Task: estimate the r2SCAN+rVV10 result for Sb<sub>Se</sub> (site 3 of 4) in HfZr<sub>2</sub>TaSe<sub>8</sub> (space group No. 10) (1 in 16).
Answer: DOS within ~0.4 eV of E<sub>F</sub> 0.257 states/eV per atom

Task: estimate the r2SCAN meta-GGA result for Zn<sub>Mo</sub> in WC-type molybdenum mononitride (12.5% Zn).
Answer: DOS within ~0.4 eV of E<sub>F</sub> 0.418 states/eV per atom

Task: estimate the r2SCAN meta-GGA result for MnRhCoGe (space group No. 216).
Answer: DOS within ~0.4 eV of E<sub>F</sub> 0.293 states/eV per atom, degree of spin polarisation around E<sub>F</sub> 64.56 % and maximum spin magnetic moment on a single atom 3.603 μ_B

Task: estimate the DFT-LDA result for Zr<sub>5</sub>C<sub>3</sub>Sn<sub>2</sub> (space group No. 12).
Answer: DOS within ~0.4 eV of E<sub>F</sub> 0.302 states/eV per atom

Task: estimate the AM05 result for Au substituting for Ag in WPd2Ag (space group P4/mmm) (25% Au).
Answer: DOS within ~0.4 eV of E<sub>F</sub> 0.561 states/eV per atom

Task: estimate the DFT-LDA result for cobalt(II) telluride (space group No. 129).
Answer: DOS within ~0.4 eV of E<sub>F</sub> 0.992 states/eV per atom

Task: estimate the AM05 result for a neutral Al-on-Cu antisite (site 1 of 2) in CaCu6Al6 (space group C2/m) (26-atom cell).
Answer: DOS within ~0.4 eV of E<sub>F</sub> 0.257 states/eV per atom

Q: What does MS1 give for TaIr<sub>3</sub> (space group No. 166)?
A: The DOS within ~0.4 eV of E<sub>F</sub> is 0.382 states/eV per atom.

Task: estimate the DFT (PBEsol) result for In<sub>2</sub>BPAs<sub>2</sub> (space group No. 44).
Answer: DOS within ~0.4 eV of E<sub>F</sub> 0.123 states/eV per atom

Q: What does vdW-DF3-opt2 give for PdCu2Al3 (space group P4/mmm)?
A: The DOS within ~0.4 eV of E<sub>F</sub> is 0.226 states/eV per atom.

Q: What does r2SCAN+rVV10 give for Mo<sub>Si</sub> in beta1-trinickel silicide (1 in 8)?
A: The DOS within ~0.4 eV of E<sub>F</sub> is 0.576 states/eV per atom.

Task: estimate the HSE06 hybrid DFT result for Ti<sub>4</sub>AgCu<sub>3</sub>Al<sub>4</sub> (space group No. 38).
Answer: DOS within ~0.4 eV of E<sub>F</sub> 0.362 states/eV per atom, degree of spin polarisation around E<sub>F</sub> 1.39 % and maximum spin magnetic moment on a single atom 1.297 μ_B

Q: What does DFT-LDA give for V<sub>2</sub>FeGa (space group No. 40)?
A: The DOS within ~0.4 eV of E<sub>F</sub> is 0.779 states/eV per atom.

Q: What does DFT (PBEsol) give for neutral V<sub>Au</sub> in RhPt<sub>6</sub>Au (space group No. 123) (32-atom cell)?
A: The DOS within ~0.4 eV of E<sub>F</sub> is 1.461 states/eV per atom.

Q: What does HSE12 give for neutral C<sub>i</sub> in Ru<sub>2</sub>CuAl<sub>3</sub> (space group No. 129) (24-atom cell)?
A: The DOS within ~0.4 eV of E<sub>F</sub> is 0.225 states/eV per atom.

Task: estimate the r2SCAN meta-GGA result for C<sub>O</sub> (next to 2 Cu and 1 Mo) in copper molybdate-III (1 in 16) (remark: not the ground state).
Answer: DOS within ~0.4 eV of E<sub>F</sub> 0.147 states/eV per atom, degree of spin polarisation around E<sub>F</sub> -1.08 %, net μ<sub>spin</sub> per cell 3.889 μ_B and maximum spin magnetic moment on a single atom 0.674 μ_B